Computed values

- freestanding (001)-oriented ZrO₂ thin film 6 cation layers thick, cut from the ferroelectric orthorhombic Pca2_1 phase, polar axis c, 1×2 cell, with 2 × (OH⁻ added on the positive face and H⁺ added on the negative face), doped with 1 N for O and 1 F for O per 53 Å² cell, dopants in the outermost cation layer at the polarization's positive face: r2SCAN+rVV10 (remark: not checked against measurements; includes a lasting rearrangement of the host) mean change on doping in the bond vectors of cation layer 1 (counted from the polarization's positive face) 0.07 Å, mean change on doping in the bond vectors of cation layer 2 (counted from the polarization's positive face) 0.03 Å, mean change on doping in the bond vectors of cation layer 3 (counted from the polarization's positive face) 0.01 Å, mean change on doping in the bond vectors of cation layer 4 (counted from the polarization's positive face) 0.01 Å, mean change on doping in the bond vectors of cation layer 5 (counted from the polarization's positive face) 0.00 Å, mean change on doping in the bond vectors of cation layer 6 (counted from the polarization's positive face) 0.00 Å
- freestanding (111)-oriented HfO₂ thin film 6 cation layers thick, cut from the ferroelectric orthorhombic Pca2_1 phase, bulk polarization along c, 1×2 supercell (90 Å²) containing 2 La in place of Hf in the central layers and 1 O vacancy, with 2 OH⁻ bound to the positive termination and as many H⁺ to the negative: r2SCAN+rVV10 (remark: not checked against measurements) mean change on doping in the bond vectors of cation layer 1 (counted from the polarization's positive face) 0.21 Å, mean change on doping in the bond vectors of cation layer 2 (counted from the polarization's positive face) 0.32 Å, mean change on doping in the bond vectors of cation layer 3 (counted from the polarization's positive face) 0.34 Å, mean change on doping in the bond vectors of cation layer 4 (counted from the polarization's positive face) 0.08 Å, mean change on doping in the bond vectors of cation layer 5 (counted from the polarization's positive face) 0.02 Å, mean change on doping in the bond vectors of cation layer 6 (counted from the polarization's positive face) 0.01 Å
- freestanding (101)-oriented tetragonal Hf₀.₅Zr₀.₅O₂ (P42/nmc) thin film with a thickness of 6 cation layers, indexed on a 3.6 × 3.6 × 5.2 Å cell, Hf and Zr in alternate planes, 1×2 cell, bare, doped with 1 Si for Hf per 90 Å² cell, dopants in the middle layers: r2SCAN+rVV10 (remark: not checked against measurements) mean change on doping in the bond vectors of cation layer 1 (counted from the face with the higher vacuum level before doping) 0.11 Å, mean change on doping in the bond vectors of cation layer 2 (counted from the face with the higher vacuum level before doping) 0.13 Å, mean change on doping in the bond vectors of cation layer 3 (counted from the face with the higher vacuum level before doping) 0.17 Å, mean change on doping in the bond vectors of cation layer 4 (counted from the face with the higher vacuum level before doping) 0.10 Å, mean change on doping in the bond vectors of cation layer 5 (counted from the face with the higher vacuum level before doping) 0.04 Å, mean change on doping in the bond vectors of cation layer 6 (counted from the face with the higher vacuum level before doping) 0.02 Å
- a free-standing (101) film of 6 cation layers cut from tetragonal (P42/nmc) Hf0.5Zr0.5O2, indexed on a 3.6 × 3.6 × 5.2 Å cell, Hf and Zr in alternate planes, bare, doped with 2 Y for Hf and 1 O vacancy per 45 Å² cell, dopants in the second cation layer: r2SCAN+rVV10 (remark: not checked against measurements) mean change on doping in the bond vectors of cation layer 1 (counted from the face near the dopants) 0.52 Å, mean change on doping in the bond vectors of cation layer 2 (counted from the face near the dopants) 0.32 Å, mean change on doping in the bond vectors of cation layer 3 (counted from the face near the dopants) 0.11 Å, mean change on doping in the bond vectors of cation layer 4 (counted from the face near the dopants) 0.06 Å, mean change on doping in the bond vectors of cation layer 5 (counted from the face near the dopants) 0.03 Å, mean change on doping in the bond vectors of cation layer 6 (counted from the face near the dopants) 0.02 Å